Calculated properties

* ordered PbTe$_{0.5}$Se$_{0.5}$ in P4/mmm: PBEsol0 (remark: doubtful: it includes the strain energy of another functional's geometry) ΔE$_{mix}$ vs. Fm$\bar{3}$m PbSe and Fm$\bar{3}$m PbTe 41.96 meV/atom
* TiZrHfN$_3$ in Imm2, (0 1 0)-oriented surface, 8.9 Å slab: GGA-PBEsol density of states within about 0.2 eV of the Fermi energy 0.451 states/eV per atom
* alpha-germanium monoselenide, two-dimensional (2D) nanosheet, number of layers: 1: r2SCAN+rVV10 (remark: doubtful: it relaxed to a cell whose proportions differ from the given one's by over 8%) cleavage energy E$_{cl}$ 0.5 J/m^2
* Bi, (11-20) film, about 12 Å thick, with In for the outermost Bi: GGA-PBE work function Φ 3.8 eV
* Co2FeAl in Fm-3m, (110) surface, 6.0 Å film: GGA-PBEsol average nearest-neighbor distance 2.403 Å, height difference between the highest and lowest nuclei in the film 4.250 Å, separation of the closest pair of atoms 2.383 Å
* Pd$_2$LaGe$_2$ in Fmmm, substitutional Al on the Ge site (Al$_{\mathrm{Ge}}$), 25% Al-doped, at a (110) biaxial strain of +1.6% (ordered structure's axes): GGA-PBE a-axis lattice constant 6.101 Å, lattice parameter b 6.339 Å, unit cell dimension c 10.36 Å, doped-site bond distance d$_{avg}$, averaged over the 5 nearest neighbours 2.538 Å, relative variation of the volume per atom -0.362 %
* Ta2VC3 in Immm: GGA-PBEsol lowest ω$_{opt}$(Γ) (< 0 if imaginary) 144.5 1/cm
* InAl4GaN6 in Pm: GGA-PBE (remark: doubtful) direction-averaged hole mass m$_h$ (harmonic mean) 0.718 m_0
* ordered Sr$_{0.5}$Ca$_{0.5}$H$_2$ in Pmc2$_1$: DFT-LDA m$_e$* 0.65 m_0
* TaWGe2Si2 in Amm2, (010) surface, 4.6 Å film: GGA-PBE (remark: doubtful: it includes the strain energy of another functional's geometry) E$_{surf}$ 1.7 J/m^2
* NbVCO in R3m, (11-20) surface, 9.1 Å film: GGA-PBEsol E$_{surf}$ 2.6 J/m^2
* WTiO$_5$ in Pmn2$_1$: GGA-PBE lowest ω$_{opt}$(Γ) (< 0 if imaginary) 23.60 1/cm
* Al$_2$Ga$_2$In$_2$SbAs$_5$ in C2: MACE-MPA-0 (machine-learned potential) longitudinal wave velocity of the polycrystalline aggregate 4.416 km/s, polycrystalline shear wave velocity 2.353 km/s, Debye temperature derived from elastic moduli 262.5 K
* hexagonal La2O3 in P-3m1, (0001) surface, 6.2 Å film: r2SCAN+D3(BJ)-ATM IP 5.8 eV
* ordered In$_{1.5}$Al$_{0.5}$O$_3$ in R3, neutral missing In atom (v$_{\mathrm{In}}$) (site 2 of 3), 40-site supercell, all Δμ = 0 relative to the elemental phases: GGA-PBEsol E$_f$ 8.3 eV
* ordered Hf$_{0.5}$Zr$_{0.5}$N in P$\bar{6}$m2, substitutional C on the N site (C$_{\mathrm{N}}$), 5.56% C substitution: WC density of states within about 0.4 eV of the Fermi energy 0.258 states/eV per atom